Calculated properties

With r²SCAN+rVV10, we obtain for the etch step *Zr + *OH + HCl(g) → *Zr-Cl + H2O(g) (HCl turning OH into H2O; once the site has reacted with 1 HCl) on bare m-ZrO2(001) (1.07 nm² cell) (remark: the reference surface relaxed to a lower form; the surface is metastable, as it has a lower form) a zero-point energy term ΔZPE in the reaction barrier from the adsorbed state of -0.03 eV, a ZPE correction to the transition-state energy relative to the separated reactants of 0.02 eV, a zero-point energy correction to the adsorption energy prior to reaction of 0.05 eV and a vibrational zero-point energy of the separated products relative to that of the separated reactants of 0.05 eV.
With r2SCAN, we obtain for Ru on one Ni site paired with O displaced from the center of a second, vacant Ni site in nickel monoaluminide [Pm-3m, cubic] (CsCl type structure, 108-site supercell, 4.04 Å apart, on lattice sites 2.86 Å apart, sharing no host neighbours, O beside 4 Al and 1 Ni) (remark: not checked against measurements; may include binding to the vacancy beside O) an E_b (positive if bound) of -0.020 eV.
With HSE06-D3(BJ)//r²SCAN+rVV10, we obtain for the etch step (*Ge)2(*GeH)Ge(OH) + HBr(g) → (*Ge)2GeBr(OH) + *GeH2 (HBr breaking the Ge-Ge dimer bond) on Ge(100)-(2×1), with one OH and one H on each dimer, and every OH on the same side of the row (at the Ge that starts bonded to O at 1.80, Ge at 2.44, Ge at 2.45 and Ge at 2.51 Å, whose 2.51 Å bond breaks, 1.28 nm² cell) (remark: not checked against measurements; a proton is already shared or passed in the adsorbed state) an initial-state adsorption energy E_ad (negative for binding) of -0.99 eV.
With CCSD(T)//ωB97X-D3(BJ), we obtain for the gas-phase dissociation InF3(SMe2) → InF3 + Me2S (remark: not checked against measurements) a bond dissociation energy (BDE) at 0 K of 1.29 eV.
With r²SCAN+rVV10, we obtain for one N2 molecule in non-crystalline ZrSiO4 (remark: not checked against measurements; a learned potential made the glass; in some cells what the saddle joins is unconfirmed, or the barrier is only a lower bound for its path) a gas permeation barrier, taken as the maximum insertion energy along the easiest path through the glass with respect to the free gas (median of 5 supercells) of 2.15 eV, a zero-point-corrected permeation barrier (maximum along the most favorable pathway through the glass, referenced to the isolated gas-phase species, median of 5 simulation cells) of 2.23 eV, a median of E_TS − E_min for diffusion over 5 cells (TS: highest point of the easiest path through the glass, min: lowest-energy site) of 2.18 eV and a ZPE-corrected E_a for diffusion (energy maximum on the lowest-barrier route through the amorphous solid, relative to the deepest site, median of 5 cells) of 2.19 eV.
With RPBE//r²SCAN+rVV10, we obtain for the reaction Ga* + 3 F* + 2 Si(CH3)3(OCH3)(g) → GaF(OCH3)2(g) + 2 SiF(CH3)3(g) at the added Ga atom (originally bonded to 6 F) on GaF3(01-12) with one added GaF3 unit (2.01 nm² cell) (remark: r2SCAN+rVV10 missed its lab check on which materials etch) a total reaction energy per atom removed of 0.29 eV.
Calculations on the recoil ejection of HfS3 from the surface of monoclinic HfO2(-111), initially bare, with O replaced by S at 5.3 per nm² (kick along the outward normal to the group HfS3 as a whole with ligands that it shared with its neighbours, which has 3 Hf-O and 5 S-Hf bonds to the surface and whose Hf lies 1.44 Å below the highest atom, 1.31 nm² cell at 0 K) with RPBE on r²SCAN geometries (remark: not checked against measurements) yield an unrelaxed removal energy of neutral HfS3 (all atoms fixed) of 14.22 eV.
Calculations on the etch step (*C)3CH + NF2(g) → (*C)3C• + NHF2(g) (NF2• taking H) on diamond(111) with one H on each top C atom (0.88 nm² cell) with HSE06-D3(BJ)//r²SCAN+rVV10 (remark: not checked against measurements) yield a ΔE (separated reactants → separated products) of 1.14 eV, a relative energy of the adsorbed product state (separated reactants = 0) of 0.76 eV and a desorption energy E_des of the volatile product of 0.38 eV.
Calculations on the protolytic elimination of HF from Ir(OH)3F3 + H2O to form Ir(OH)4F2 in the gas phase with ωB97M-V//ωB97X-D3(BJ) (remark: this method missed its lab check on activation energies; strong spin-orbit coupling is left out) yield an enthalpic barrier on the quartet potential energy surface at 298 K with respect to infinitely separated reactants of 132.4 kJ/mol.
With HSE06 + transition-state theory with r²SCAN prefactors, we obtain for amorphous InGaZnO4 containing an H_i defect (168-atom sample no. 5) (remark: a learned potential made the glass; the activation energy is too high, to judge by measurements) a log10 of the diffusion pre-exponential factor D_0 in cm²/s, charge state +1, 100 to 400 °C of -1.8.
With HSE06 on r²SCAN geometries, we obtain for CdTe (space group F-43m) doped with 4.5×10²⁰ cm⁻³ I occupying 3.12% of the Te sublattice (periodic array of neutral dopants, at the undoped r2SCAN+rVV10 lattice, no spin-orbit coupling) (remark: not checked against measurements) a relative band velocity at E_F (doped/undoped, with the dopant-array band-folding correction) of 1, a spectral weight of the unfolded band at the Fermi surface of 98 %, an I-projected weight of the band at E_F of 1.7 % and a host band weight on the substitution site before doping (at the Fermi surface) of 1.7 %.
With r2SCAN, we obtain for an N vacancy near the interface of SiO2 on Si3N4 (model 2) (4.9 Å into the amorphous Si3N4 from interface 2, at a site bonded to 3 Si) (remark: one site in one model; not converged with the cell's size; the same calculation in HSE06 missed its lab check) an effective correlation energy U (negative for negative-U behavior), charge state 0 of -0.37 eV, an effective correlation energy U (negative for negative-U behavior), charge state -1 of 1.84 eV and an effective correlation energy U (negative for negative-U behavior), charge state -2 of -0.78 eV.